r2SCAN + T-matrix predicts that Mg on Si's site in 4H-SiC [P63mc] (4H polytype, quasi-cubic (k) Si site, charge -2) (remark: not checked against measurements; the defect's scattering is probably a little low; a charged defect's resonance can depend on the cell's size) has a lowest resonant phonon-scattering frequency (sharp or broad, from the scattering phase shifts) of 8.0 THz.